Computed values

r2SCAN meta-GGA run on Sr7In3O2 (Cmmm) finished: volume = 28.6 A^3/atom
r2SCAN meta-GGA run on Hf5Pb3 (P63/mcm) finished: volume = 22.7 A^3/atom
r²SCAN+rVV10 with HSE06 band edges run on NaI(100)/CdTe(100) junction, coincidence cell 2 finished: valence band offset (film relative to the substrate) = -1.63 eV, conduction band offset (film relative to the substrate) = 1.54 eV
r²SCAN+rVV10 run on Pd(111)/HfIr3(111) interface finished: work of separation = 4.87 J m-2, shortest interfacial contact distance = 2.71 Å, contact potential difference = 0.391 eV
r²SCAN+rVV10 run on TiW(100) [bcc (100)]/trigonal SiO2(01-11) interface finished: shortest interfacial contact distance = 1.95 Å
r2SCAN meta-GGA run on intermetallic MnFe4CoRh2 (P4/nmm) finished: density = 8.89 g/cm3, decomposition energy ΔEd (compound minus competing phases) = 27 meV/atom, atomisation energy per atom = 4.91 eV per atom, DOS(EF) = 0.49 per eV per atom
HSE06+SOC run on Hg0.6875Cd0.3125Te/Zn0.1875Cd0.625Mg0.1875Se0.125Te0.875 on CdTe(001) finished: conduction band offset (second layer relative to the first layer) = 0.934 eV, valence band offset (first layer relative to the second layer) = 0.420 eV, calculated band gap of the first layer = 0.105 eV, calculated band gap of the second layer = 1.46 eV
r²SCAN+rVV10 run on CoAl(110) in contact with N-terminated TaN(11−21) (ε-TaN structure) finished: work of separation = 3.02 J m-2, metal–substrate work of adhesion Wa (not exceeding 2σ_metal) = 3.02 J m-2, Young's contact angle = 82.5 degrees, interfacial spacing d = 1.36 Å
HSE06 with spin-orbit coupling where it matters, over all directions run on InAlN2 (Pna21) finished: effective mass of electrons = 0.24 m₀
r²SCAN+rVV10 with HSE06 band edges run on SrF2(111)/LaOS(110) junction finished: valence band offset (film relative to the substrate) = -5.81 eV, conduction band offset (film relative to the substrate) = 0.744 eV
r2SCAN meta-GGA run on Hf on CdS(0001) finished: energy per unit interface area = -1.17 J m-2
r²SCAN+rVV10 with HSE06 band edges run on Pb(111) in contact with ZrO2(−111) (baddeleyite structure) finished: electron Schottky barrier = 1.20 eV
r²SCAN+rVV10 run on Fe(110)/ZnAl2O4(110) interface, coincidence cell 2 (remark: this method failed a lab check: work of separation) finished: work of separation = 1.83 J m-2
r2SCAN meta-GGA run on intermetallic Sc5Fe2Bi (P4/mmm) finished: ΔEf = -0.20 eV per atom
r²SCAN+rVV10 run on In(110)/CaO(100) interface finished: shortest interfacial contact distance = 2.64 Å, interface dipole = 2.18 eV
r²SCAN+rVV10 run on Os(0001)/Ge(111) interface, coincidence cell 2 finished: shortest interfacial contact distance = 2.46 Å, interface dipole = 0.581 eV
r²SCAN+rVV10 run on KMgF3(100)/tetragonal HfO2(001) interface finished: work of separation = 0.989 J m-2, shortest interfacial contact distance = 1.91 Å, interface dipole = -1.55 eV
r²SCAN+rVV10 with HSE06 band edges run on Pnma NaMgF3(010) on Pnma CaTiO3(010) finished: valence band offset (film relative to the substrate) = -3.87 eV, conduction band offset (film relative to the substrate) = 1.82 eV
r²SCAN+rVV10 with HSE06 band edges run on Fm-3m SrSe(100) on Fm-3m Mg2Ge(110), fit 2 finished: valence band offset (film relative to the substrate) = -1.72 eV, conduction band offset (film relative to the substrate) = 0.798 eV
r2SCAN meta-GGA run on ordered ZnTe0.25S0.75 (I-42m) finished: ΔEf = -0.84 eV per atom
r²SCAN+rVV10 with HSE06 band edges run on vertical MoS2/MoSeTe heterostructure of monolayers (remark: this method failed a lab check: barrier for holes) finished: valence band offset (bottom layer relative to the top layer) = 1.16 eV
r²SCAN+rVV10 with HSE06 band edges run on Ta(110)/CdF2(111) stack (remark: this method failed a lab check: a barrier's change between two metals on one substrate) finished: electron Schottky barrier = -0.0687 eV, hole Schottky barrier = 5.29 eV
r²SCAN+rVV10 run on AlN(10-10)/SrAu2O4(100) interface finished: work of separation = 2.74 J m-2, shortest interfacial contact distance = 1.51 Å, interface dipole = -0.00677 eV
r²SCAN+rVV10 run on SrO(100)/LiRhO2(0001) interface finished: work of separation = 1.45 J m-2, shortest interfacial contact distance = 1.74 Å, interface dipole = 0.738 eV
r2SCAN meta-GGA run on ScTaB3 (Cmcm) finished: net magnetic moment μ = 0.00 μB/atom
r²SCAN+rVV10 run on AgCl(110)/IrP3(110) interface, coincidence cell 2 finished: work of separation = 1.34 J m-2, shortest interfacial contact distance = 2.35 Å, interface dipole = 1.21 eV
r²SCAN+rVV10 run on LiO(0001)/CuGaSe2(101) interface finished: work of separation = 0.447 J m-2, shortest interfacial contact distance = 1.96 Å, interface dipole = -1.68 eV
r2SCAN meta-GGA run on Ti4Be2O (Fd-3m) finished: density = 4.30 g/cm3, decomposition energy ΔEd (compound minus competing phases) = 36 meV/atom, atomisation energy per atom = 5.11 eV per atom, DOS(EF) = 0.49 per eV per atom
r²SCAN+rVV10 run on Mo(110) on YAlO3(001) (orthorhombic perovskite structure) (remark: this method failed a lab check: a work of adhesion's change between two substrates) finished: work of separation = 1.94 J m-2, metal–substrate work of adhesion Wa (not exceeding 2σ_metal) = 1.94 J m-2, Young's contact angle = 115 degrees
r²SCAN+rVV10 run on I4/mmm In(110) on P21/m ZrS3(001) finished: shortest interfacial contact distance = 2.59 Å, interface dipole = -0.973 eV
r²SCAN+rVV10 with HSE06 band edges run on F-43m AlP(110) on C2/m AlNbO4(20-1), fit 2 finished: valence band offset (film relative to the substrate) = 1.93 eV, conduction band offset (film relative to the substrate) = -0.917 eV
r²SCAN+rVV10 run on Zr3Te(110)/BeS(110) interface finished: shortest interfacial contact distance = 2.42 Å, interface dipole = -0.397 eV